First-principles data

| Formula | Space group | Theory | Remark | Mixing energy relative to Cr2CuN and Cr2CuC in the Pmmn structure [meV/atom] |
|---|---|---|---|---|
| Cr4Cu2CN | No. 25 | PBEsol | doubtful: the cell and its end members may not have kept one structure | 3.832 |